First-principles data

AgCd₂GaS₄ in Pmn2₁, no. 31, titanium on the gallium site (Ti_Ga), 1/4 substitution | r²SCAN | computed gap between the highest occupied and lowest unoccupied levels 0.268 eV
Tl2GeSe3 in P-1, S substituting for Se (site 2 of 3), 1 in 18 | LDA (remark: doubtful: it includes the strain energy of another functional's geometry) | substitution energy -0.27 eV
SrPtZn in Pnma, no. 62, (010) face, t_film = 8.9 Å | r²SCAN | surface energy γ 0.93 J/m^2
AuGa, (10-10) film, about 10 Å thick, with Si for the outermost Ga | HSE (remark: doubtful) | D(E) averaged from about 0.2 eV below to about 0.2 eV above E_F 0.280 states/eV per atom
L12 ZrAl₃ in Pm3̄m, no. 221 | LDA | D(E) averaged from about 0.4 eV below to about 0.4 eV above E_F 0.421 states/eV per atom
VAs₄ in C2/c, no. 15 | HSE | D(E) averaged from about 0.4 eV below to about 0.4 eV above E_F 0.388 states/eV per atom
Sr₂TcO₄, (001)-oriented slab, approximately 13 Å thick, with Ba on the outermost Sr sites | GGA-PBEsol | work function 1.28 eV
Y₃PdAg₂ in P4/mmm, no. 123, (110) face, t_film = 10.0 Å | r²SCAN | mean nearest-neighbor separation 2.933 Å | slab thickness between the outermost nuclei 7.767 Å | separation of the closest pair of atoms 2.827 Å
EuHCl in P4/nmm, no. 129 | LDA+U | magnetization M 2.33 μB per atom
ZnCd₅SnO₈ in Immm, no. 71 | GGA-PBEsol | cell volume per atom 13.3 Å³/atom
KNaZnO2 in C2/c, (110) surface, 9.7 Å film | MACE-MPA-0 (machine-learned potential) | surface energy γ 0.47 J/m^2
NbNiAl₂ in P4/mmm, no. 123, (110) face, t_film = 10.1 Å | r2SCAN-L | work function 4.31 eV
Al2PSb in I-42d, (110) surface, 6.2 Å film | r²SCAN | surface energy γ 0.84 J/m^2
La₂PdGe₂ in C2/m, no. 12, neutral germanium on the palladium site (Ge_Pd), supercell size: 30 atoms, reference: pure elements | PET-MAD-S 1.6 (machine-learned potential) | formation enthalpy 0.82 eV
CoNi₂ in P3̄m1, no. 164, (0001) face, t_film = 6.0 Å | GGA-PBEsol | work function 4.98 eV
Ni₂AgIn in P3̄m1, no. 164, germanium on the indium site (Ge_In) (6-fold site), 1/9 substitution | PET-MAD-S 1.6 (machine-learned potential) | substitution energy -0.23 eV